First-principles data

According to PBEsol on HSE06 geometries, a complex of a Ti atom occupying an Al lattice site and a Zn atom occupying an Al lattice site in w-aluminum nitride (net charge +1, electron spin 1/2, roughly Cs local symmetry) has an integrated spin density summed over all Al sites of 0.02 electrons, an integrated spin density summed over all N sites of 0.91 electrons, an integrated spin density summed over all Ti sites of 0.00 electrons and an integrated spin density summed over all Zn sites of 0.06 electrons.